Simulation summary

RPBE//rev-vdW-DF2 run on C adatom overlayer on Al/Ru-terminated RuAl(110), in-plane cell area 1.01 nm² (remark: not checked against measurements; lies above a mixture of thinner and denser layers in rev-vdW-DF2) finished: mean formation energy per adsorbate (9.9 per nm², against CH4(g) and H2(g)) = 2.65 eV
rev-vdW-DF2 run on CH3O-covered Pt(111), in-plane cell area 1.29 nm² finished: mean formation energy per adsorbate (0.8 per nm², against CH4(g), H2O(g) and H2(g)) = 1.56 eV, mean formation energy per adsorbate (3.1 per nm², against CH4(g), H2O(g) and H2(g)) = 1.57 eV, mean formation energy per adsorbate (4.7 per nm², against CH4(g), H2O(g) and H2(g)) = 1.57 eV, mean formation energy per adsorbate (6.2 per nm², against CH4(g), H2O(g) and H2(g)) = 1.59 eV, mean formation energy per adsorbate (7.8 per nm², against CH4(g), H2O(g) and H2(g)) = 1.65 eV, mean formation energy per adsorbate (8.6 per nm², against CH4(g), H2O(g) and H2(g)) = 1.74 eV